First-principles data

Fe₅Ni [No. 123], -3% uniaxial strain along [001]
functional: PBEsol
remark: not the ground state
theoretical band gap: 0.00 eV

ZrNb₄ [No. 166]
functional: HSE12
theoretical band gap: 0.00 eV

CaPtN [No. 131]
functional: HSE06
theoretical band gap: 0.00 eV

Mg₂HgZnTe₃S [No. 8]
functional: HSE06
theoretical band gap: 1.86 eV